Calculated properties

- bare W(110) surface, reaction AlMe2(OiPr) → AlC4H10O* + CH3* (AlMe2(OiPr) = isopropoxodimethylaluminium) at a full inhibitor layer of aniline (bound by aniline → C6H6N* + ½ H2; 2.7 per nm²), less one molecule per cell,, A = 1.48 nm² per cell: rev-vdW-DF2//r2SCAN+rVV10 (remark: not checked against measurements) transition-state energy (relative to the separated reactants) -1.72 eV, activation barrier (from the adsorbed state) 0.06 eV, shift of the transition-state energy by the inhibitor (inhibited less uninhibited surface, each at its best site) 0.83 eV, reaction energy (from the separated reactants to the adsorbed products) -2.06 eV
- aminated monoclinic HfO2(001), with 3.8 bridging NH2 and 3.8 bridging OH per nm², reaction O-H* + MoO2Cl2 → O-MoO2Cl* + HCl at a full inhibitor layer of aniline (bound by aniline + NH2* → C6H6N* + NH3; 3.8 per nm²), 1.06 nm² cell, gas at 10 Pa: transition-state theory on r2SCAN+rVV10 (remark: not checked against measurements; from a constrained structure, not a true saddle; the slab has a lower form; with estimated vibrations) log10 of the prefactor of the reaction from the adsorbed state in s⁻¹ (400 °C) 11.8, log10 of the rate constant of the reaction from the adsorbed state in s⁻¹ (400 °C) -0.4